Computed values

| formula | system | method | remark | result |
|---|---|---|---|---|
| amorphous indium gallium oxide with an atomic In:Ga ratio of 3:1 | O atom (bonded to 3 In and 1 Ga at 1.98 to 2.54 Å), pristine, quenched model 1 | LAK on r2SCAN geometries | such values missed their lab check; a learned potential made the glass | quadrupole coupling C_Q of ¹⁷O 2.18 MHz |
| amorphous Hf2Si2O5N2 | reaction Si-N + H2O → Si-OH + H-N of one molecule with one Si-N bond, at one 1.69 Å bond picked as typical, with the attacked Si bonded to 2 O and 2 N, and the leaving N to 3 Si at angles of 120° and 151° to the bond | PBE0-D3(BJ) on r2SCAN+rVV10 geometries | barely checked against measurements; a learned potential made the glass; other bonds change too; probably about 0.2 eV too low, to judge by coupled cluster on molecules; the search is unsure in glasses with a metal; includes the molecule's move from another atom, where it may react more easily; the attacked bond doesn't fully break | activation barrier (from the molecule's lowest state beside the bond) 3.05 eV |